Task: estimate the r²SCAN+rVV10 result for a polar Pca2_1 HfO2(001) slab between the (110) faces of two molybdenum electrodes shorted together (10 cation monolayers, strained bcc Mo fitted to the film, sharp single-domain model, polarization zero in cubic fluorite, layer 1 at the interface polarization points away from) (remark: not checked against measurements).
Answer: average cation Bader charge in cation layer 7 2.66 e, average cation Bader charge in cation layer 8 2.66 e, average cation Bader charge in cation layer 9 2.65 e and average cation Bader charge in cation layer 10 2.30 e

Q: What does collision-limit rate theory on r²SCAN-D4//ωB97X-D3(BJ) give for the protonolysis reaction HfF4 + (CH3)3CNH2 → Hf((CH3)3CNH)F3 + HF in the gas phase (remark: the same calculation in ωB97M-V missed its lab check on rates; no saddle was found, and the real rate may be far lower)?
A: The log10 of the upper-bound bimolecular rate constant in cm³/(molecule·s) at 100 °C (high-pressure limit) is -24.5, the log10 of the upper-bound bimolecular rate constant in cm³/(molecule·s) at 200 °C (high-pressure limit) is -21.5, the log10 of the upper-bound bimolecular rate constant in cm³/(molecule·s) at 300 °C (high-pressure limit) is -19.5 and the log10 of the upper-bound bimolecular rate constant in cm³/(molecule·s) at 400 °C (high-pressure limit) is -18.2.

Q: What does PBE0-D3(BJ)//ωB97X-D3(BJ) give for the vapor-phase ligand metathesis of IrH3F3 with SiH4 giving IrH4F2 and SiH3F (remark: not checked against measurements; DFT didn't confirm the whole path; a species has a lower, rearranged form; strong spin-orbit coupling is left out; a species is a high-lying quartet, not what would really form)?
A: The enthalpy of TS 1 of 2 at 298 K relative to the separated reactants, quartet surface is -41.2 kJ mol⁻¹.

Q: What does optB88-vdW//rev-vdW-DF2 give for cleavage of N(CH3)3* into CH3N(CH2)CH3* + H* on a D0₂₃ ZrAl3(110) slab terminated by Al (remark: not checked against measurements)?
A: The ΔrE for separately adsorbed species is -0.21 eV.

Task: estimate the RPBE result for Fe diffusion along the coincident-site Cu(111)/Si3N4(0001) heterointerface (β-Si3N4) (commensurate 9:1 interface supercell, rotated 0°, Si3N4 strained -0.3%/-0.3%) (remark: the same calculation in r2SCAN missed its lab check; an idealized interface; may depend on the cell's width).
Answer: minimum activation energy over directions, referenced to bulk diffusion 0.15 eV and Qgb − Qv + E_seg (minimum over directions, E_seg < 0 for segregation) -0.29 eV

Task: estimate the r²SCAN+rVV10//rev-vdW-DF2 result for acetylacetonate ligand loss from AlH2(acac)* on Al-terminated NiAl(100), leaving AlH2* and acac* on the surface (acac: acetylacetonate) (remark: the same calculation in rev-vdW-DF2 missed its lab check).
Answer: TS energy vs. gas-phase reactant -3.00 eV

Task: estimate the r²SCAN result for Cl on C's site next to Ti on Si's site in 4H-SiC (P63mc) (in its lowest form at each charge) (remark: not checked against measurements).
Answer: relaxation volume in charge state +2 with the Fermi level at the valence band maximum 15.4 Å3, relaxation volume for q = +2, EF at the CBM 16.2 Å3, ∂E^f/∂ε_biax, (001) plane, tensile ε > 0, q = +2, EF = VBM -599 meV/%, dE_f/dε for uniaxial stress ∥ [100] (ε > 0 in tension, q = +2, EF = E_VBM, min. over orientations) -245 meV/% and formation energy change per unit tensile strain under [100] uniaxial stress, highest value over orientations, q = +2, EF at the valence band maximum -228 meV/%

Q: What does r²SCAN+rVV10 give for anatase-type TiO2 with 4 substitutional V and 1 vacancy, all on the Ti sublattice, per 12-formula-unit cell (relaxed to zero stress, lowest-energy configuration sampled, SG P1, axes as in ideal anatase, a ≤ b) (remark: this method missed its lab check; the cell is polar, so this may be a frozen ferroelectric's response)?
A: The soft-mode wavenumber along a is 73 cm⁻¹, the wavenumber of the soft transverse optical phonon polarised along b is 246 cm⁻¹, the c-axis soft-mode frequency is 352 cm⁻¹, the soft-mode fraction of the ionic dielectric constant along a is 0.33, the fractional soft-mode contribution to ε_ion along b is 0.10 and the soft-mode share of the c-axis lattice permittivity is 0.09.

Task: estimate the r²SCAN with HSE06 band edges + a polaron self-interaction correction result for the point defect Li_Zr in HfZrO4 (P-1) (ordered alloy) (remark: an unsure finite-size correction; a charge may not be stable).
Answer: zero-phonon line energy E_ZPL for capture of an electron by the defect with charge -2 3.79 eV, relaxation energy for electron capture in charge state -2 1.27 eV, mean energy of the phonons coupled to electron capture by a center of charge -2 52 meV, lower bound on the Huang–Rhys factor S for electron capture in charge state -2 24.4, classical NMP barrier (e⁻ capture, initial charge state -2) 1.25 eV and emission bandwidth at room temperature for electron capture by a center of charge -2 0.69 eV

Q: What does LAK on r²SCAN geometries give for InSb (F-43m) with Bi on 3.12% of the Sb sites (4.5×10²⁰ cm⁻³) (periodic array of neutral dopants, at the undoped r2SCAN+rVV10 lattice, no spin-orbit coupling) (remark: not checked against measurements)?
A: The conduction-band velocity normalised to the undoped value, after correction for supercell folding, at the energy to which one electron per dopant would fill the band is 1.01, the conduction-band unfolding weight at the nominal Fermi energy for one electron per impurity is 99 %, the Bi-projected weight of the conduction band at the EF expected for one electron per dopant is 1.6 % and the fraction of the conduction band on the replaced host atom prior to doping, at the filling level for one electron per dopant is 1.5 %.

Q: What does HSE06 give for a nearest-neighbor K_i–Ga_Si pair in α-quartz SiO2 (charge +1, spin 1/2, about C1 symmetry, nucleus: Si with 4 O at 1.59 to 1.63 Å, 3.89 Å from the atom with the most spin) (remark: HSE06, which gave the structure, may spread the hole too far; the isotropic part lacks core polarization)?
A: The smallest-magnitude principal value of the ²⁹Si hyperfine tensor is 0.78 MHz, the ²⁹Si A-tensor principal component of second-largest magnitude is 2.19 MHz and the ²⁹Si principal hyperfine coupling constant of largest magnitude is 2.33 MHz.

Task: estimate the HSE06 result for Cd on Ga's site next to Mg on Ga's site in wurtzite GaN (P63mc) (charge 0, spin 1, about Cs symmetry, nucleus: Ga with 4 N at 1.92 to 1.94 Å, 1.92 Å from the atom with the most spin, mean of 2 alike).
Answer: CQ(⁶⁹Ga) 8.06 MHz, asymmetry of the EFG tensor 0.47, spin-up minus spin-down electron count in the atom's Voronoi cell -0.006 electrons, PAW-sphere s spin population of the atom -0.006 electrons, atomic p spin population ρp (PAW sphere) -0.010 electrons and integrated d spin density inside the atomic PAW sphere 0.009 electrons

Q: What does HSE06 give for a nearest-neighbor V_O–Ti_Zr pair in m-ZrO2 (charge -1, spin 1/2, on the O site with 3 Zr at a mean 2.09 Å, about C1 symmetry, nucleus: Ti with 6 O at 2.04 to 2.40 Å, part of the defect and with the most spin) (remark: transition-metal guests' couplings missed their lab check; much of the isotropic part may be the PAW potential's error; the orbital term is left out, and may be large)?
A: The ⁴⁷Ti principal hyperfine coupling constant (smallest in magnitude) is 3.43 MHz, the principal titanium-47 hyperfine parameter of intermediate magnitude is 14.9 MHz, the principal titanium-47 hyperfine parameter of greatest magnitude is 54.6 MHz and the a_iso^core(⁴⁷Ti) is 66.8 MHz.

Task: estimate the RPBE on rescaled PBEsol geometries result for a kink in the close-packed A ledge with a square microfacet on the (111) surface plane of Ni (Fm-3m) (modeled as a stepped and kinked (9 7 13) surface, not reconstructed, inter-kink distance = 6.1 Å, terrace width = 8.2 Å) (remark: the same calculation in r2SCAN+rVV10 missed its lab check).
Answer: E_kink 151 meV, inverse linear density of thermal kinks estimated at 25 °C with no kink–kink interaction 44 nm, inverse linear density of thermal kinks estimated at 200 °C with no kink–kink interaction 5.2 nm and inverse linear density of thermal kinks estimated at 400 °C with no kink–kink interaction 1.9 nm

Task: estimate the optB88-vdW//rev-vdW-DF2 result for the reaction HI* → H* + I* on Ru(0001) precovered with 0.6 cymene per nm² (1.59 nm² cell, cymene: p-cymene) (remark: the same calculation in rev-vdW-DF2 missed its lab check on clean surfaces' barriers; the path may rise further; only an estimate, as no saddle converged).
Answer: reverse barrier referenced to the products adsorbed separately 2.32 eV

Q: What does r²SCAN give for a nearest-neighbor Zn_Ga–S_As pair in GaAs (charge 0, atom: As with 1 Zn at 2.43 Å and 3 Ga at 2.43 to 2.44 Å, 2.4 Å from the defect)?
A: The ground-state partial charge on arsenic from Bader analysis is -0.68 e and the As Bader charge variation ΔQ with respect to the perfect lattice is -0.01 e.